Simulation summary

Task: estimate the PBE+D3(BJ) result for Hf2SeTe3 in P3m1, No. 156.
Answer: cell volume per atom 27.8 Å^3/atom

Q: What does PBE give for LaCrGa4 in Pmma?
A: The ΔHf is -0.32 eV atom⁻¹.

Task: estimate the HSE06@PBE result for BaSr2Sn3O9 in P4/mmm.
Answer: computed electronic band gap 2.93 eV

Task: estimate the PBEsol result for Cd5Se4Te in Imm2, No. 44.
Answer: ΔHf -0.52 eV atom⁻¹

Task: estimate the PBEsol result for LuSi2NbO8 in I-4m2, No. 119 ((001) plane strained biaxially by +1.5%).
Answer: strain perpendicular to the (001) plane -0.815 %

Measurements on SnO2 (P42/mnm) find a highest zone-centre phonon of 782 cm⁻¹ (rutile, single crystal, B2g).
Task: estimate the PET-OMat-S (machine-learned potential) result for rutile SnO2 (remark: without LO-TO splitting).
Answer: maximum zone-center phonon frequency (no LO-TO splitting) 704 cm^-1

Q: What does HSE06@PBE give for LaY5Al2O12 in Cm, No. 8 (applied [001]–[010] shear of +3.38%)?
A: The computed smallest direct gap is 6.263 eV.

Q: What does SevenNet-0 (machine-learned potential) give for ScInSi2O7 in C2/c?
A: The GH is 61.70 GPa, the E_Hill is 162.8 GPa, the maximum zone-centre phonon frequency ω_max of the modelled cell is 1114 cm^-1, the relative energy vs. C2 ordering is -2.613 meV per atom, the Poisson's ratio (Voigt–Reuss–Hill average) is 0.319 and the longitudinal acoustic velocity (polycrystalline average) is 7.543 km s⁻¹.

Q: What does PBE0 give for AuBiSSe in R3m, No. 160 (under an applied pressure of 3 GPa)?
A: The computed electronic band gap is 2.12 eV.

Q: What does PET-OMat-S+D3(BJ) (machine-learned potential) give for SnSi7C8 in Cm, No. 8?
A: The ΔHf is -0.12 eV atom⁻¹.

Task: estimate the PBE result for Pb3Ge5 in Pm, No. 6 (remark: doubtful: it includes the strain energy of another functional's geometry).
Answer: ΔHf 0.20 eV atom⁻¹

Q: What does PBE give for NaAgO in I4/mmm, No. 139 (uniaxial strain ε = -1% along [001])?
A: The static εr is 6.7.